First-principles data

Si(100)-p(2×2) (clean, buckled dimers), Mg atom (in C5H5Mg; bonded to 5 C, and to 2 Si of the surface) of the adsorbed product of the step MgCp2 → Mg(C5H5)* + C5H5*, adsorption density 0.85 nm⁻²; r2SCAN ΔSCF on r2SCAN+rVV10 geometries (remark: not checked against measurements; the product may have lower forms); Mg 2p3/2 XPS shift relative to Mg bonded to 10 C in magnesocene vapor: -1.48 eV; initial-state part of the Mg 2p3/2 shift (relative to Mg bonded to 10 C in gaseous MgCp2): 0.78 eV; final-state (screening) part of the Mg 2p3/2 shift (relative to Mg bonded to 10 C in gaseous MgCp2): -2.26 eV
clean MgO(100), surface Mg atom (bonded to 5 O, and to N of the adsorbate; 0.1 Å above the adsorbate-free surface's top heavy atom) beside intact adsorbed SiH3(NMe2), adsorption density 0.71 nm⁻²; HSE06 ΔSCF on r2SCAN+rVV10 geometries (remark: its lab check passed, but had no case like this); magnesium 2p3/2 core-electron binding energy shift (ΔCEBE) from the same level in the substrate: 0.66 eV
(111) surface of TiN with a full NH overlayer where the next nitrogen layer would lie, Mg atom (in C5H5Mg; bonded to 5 C, and to 3 N of the surface) of the adsorbed product of the step N-H* + MgCp2 → N-Mg(C5H5)* + CpH, adsorption density 1.08 nm⁻²; r2SCAN ΔSCF on r2SCAN+rVV10 geometries (remark: not checked against measurements; an idealized termination; the product may have lower forms); core-level Mg 2p3/2 binding-energy shift (relative to Mg bonded to 10 C in gaseous MgCp2, after adding the adsorbate-free surface's work function): -3.73 eV; initial-state part of the Mg 2p3/2 shift (relative to Mg bonded to 10 C in gaseous MgCp2, after adding the adsorbate-free surface's work function): -1.84 eV; final-state (screening) part of the Mg 2p3/2 shift (relative to Mg bonded to 10 C in gaseous MgCp2, after adding the adsorbate-free surface's work function): -1.89 eV